ReAlGe (#107) by HSE06 with spin-orbit coupling where it matters, at 300 K -> HSE06 electron DOS mass 0.61 m₀